DFT-r2SCAN gives N2 Np1 O2 Sr2 (I4/mmm, No. 139) an average Bader volume of Sr of 17.9 Å3, an average Bader volume of Np of 14.0 Å3, an average Bader volume of O of 18.1 Å3 and an average Bader volume of N of 13.7 Å3.
DFT-r2SCAN gives Al1 Mn5 V4 (P4/mmm, No. 123) an average Bader volume of V of 11.9 Å3, an average Bader volume of Mn of 15.2 Å3 and an average Bader volume of Al of 12.3 Å3.
DFT-r2SCAN gives elpasolite K2NaInF6 an average Bader volume of K of 20.2 Å3, an average Bader volume of Na of 7.3 Å3, an average Bader volume of In of 10.8 Å3 and an average Bader volume of F of 16.2 Å3.
DFT-r2SCAN gives Ag4 Y1 Zr1 (P4/mmm, No. 123) an average Bader volume of Y of 15.5 Å3, an average Bader volume of Zr of 15.7 Å3 and an average Bader volume of Ag of 22.2 Å3.
DFT-r2SCAN gives Mn1 Pt2 Zn6 (C2/m, No. 12) an average Bader volume of Mn of 11.1 Å3, an average Bader volume of Pt of 20.1 Å3 and an average Bader volume of Zn of 12.7 Å3.
r2SCAN+rVV10 predicts that ordered La2Sn0.5Si0.5Te (P2/m, No. 10) has an average Bader volume of La of 24.7 Å3, an average Bader volume of Sn of 43.7 Å3, an average Bader volume of Si of 38.9 Å3 and an average Bader volume of Te of 44.1 Å3.
DFT-r2SCAN gives Fe1 Ga2 La6 (P-62m, No. 189) an average Bader volume of La of 28.1 Å3, an average Bader volume of Fe of 28.7 Å3 and an average Bader volume of Ga of 34.2 Å3.
DFT-r2SCAN predicts that Co1 Mg3 Sc4 (P4/mmm, No. 123) has an average Bader volume of Sc of 16.7 Å3, an average Bader volume of Mg of 25.1 Å3 and an average Bader volume of Co of 30.0 Å3.
DFT-r2SCAN predicts that Au2 Mg2 Sb1 (P4/mbm, No. 127) has an average Bader volume of Mg of 6.1 Å3, an average Bader volume of Au of 29.1 Å3 and an average Bader volume of Sb of 28.4 Å3.
DFT-r2SCAN gives Cd3 O2 S1 (Cc, No. 9) an average Bader volume of Cd of 18.4 Å3, an average Bader volume of O of 15.0 Å3 and an average Bader volume of S of 27.7 Å3.
DFT-r2SCAN predicts that Ag1 Ca1 Ga1 (P-6m2, No. 187) has an average Bader volume of Ca of 14.2 Å3, an average Bader volume of Ag of 27.2 Å3 and an average Bader volume of Ga of 25.2 Å3.
r2SCAN+rVV10 predicts that rhombohedral Sb2Se3 has an average Bader volume of Sb of 22.5 Å3 and an average Bader volume of Se of 30.3 Å3.
r2SCAN+rVV10 predicts that C8H7BrO4 (P21/c) has an average Bader volume of C of 8.5 Å3, an average Bader volume of H of 6.1 Å3, an average Bader volume of O of 15.9 Å3 and an average Bader volume of Br of 33.6 Å3.
DFT-r2SCAN predicts that Al6 Mg1 Pd5 (Cmmm, No. 65) has an average Bader volume of Mg of 5.4 Å3, an average Bader volume of Pd of 24.0 Å3 and an average Bader volume of Al of 8.4 Å3.
DFT-r2SCAN gives Al1 In2 Ti3 (P4/mmm, No. 123) an average Bader volume of Ti of 13.7 Å3, an average Bader volume of In of 24.0 Å3 and an average Bader volume of Al of 19.5 Å3.
r2SCAN+U gives Mn1 Na1 O6 W1 Y1 (P2_1, No. 4) an average Bader volume of Na of 8.2 Å3, an average Bader volume of Y of 11.9 Å3, an average Bader volume of Mn of 9.7 Å3, an average Bader volume of W of 8.7 Å3 and an average Bader volume of O of 13.4 Å3.
DFT-r2SCAN gives Ag1 F6 Li1 Ti1 (P-31c, No. 163) an average Bader volume of Li of 2.9 Å3, an average Bader volume of Ag of 19.9 Å3, an average Bader volume of Ti of 6.5 Å3 and an average Bader volume of F of 14.8 Å3.
r2SCAN+U+rVV10 gives Ba2VI6 (P21/c) an average Bader volume of Ba of 28.3 Å3, an average Bader volume of V of 13.5 Å3 and an average Bader volume of I of 47.3 Å3.
r2SCAN+rVV10 predicts that Br2 Cl6 I3 Sb1 (P-1, No. 2) has an average Bader volume of Sb of 12.3 Å3, an average Bader volume of I of 38.4 Å3, an average Bader volume of Br of 34.5 Å3 and an average Bader volume of Cl of 31.0 Å3.
DFT-r2SCAN predicts that Mg7 Sc6 (R-3m, No. 166) has an average Bader volume of Sc of 20.9 Å3 and an average Bader volume of Mg of 19.6 Å3.
DFT-r2SCAN predicts that Ac1 O6 Sb1 Sr2 (P2_1/c, No. 14) has an average Bader volume of Sr of 17.2 Å3, an average Bader volume of Ac of 21.2 Å3, an average Bader volume of Sb of 9.1 Å3 and an average Bader volume of O of 15.3 Å3.
DFT-r2SCAN gives Au3 Mg2 Sn1 (P4/mmm, No. 123) an average Bader volume of Mg of 5.8 Å3, an average Bader volume of Au of 26.9 Å3 and an average Bader volume of Sn of 20.8 Å3.
DFT-r2SCAN predicts that Ba4YBi3O12 (Im-3m) has an average Bader volume of Ba of 24.3 Å3, an average Bader volume of Y of 11.7 Å3, an average Bader volume of Bi of 13.4 Å3 and an average Bader volume of O of 14.8 Å3.
r2SCAN+rVV10 gives ordered Cd0.75Zn0.25Se (P-43m, No. 215) an average Bader volume of Cd of 22.0 Å3, an average Bader volume of Zn of 15.0 Å3 and an average Bader volume of Se of 33.4 Å3.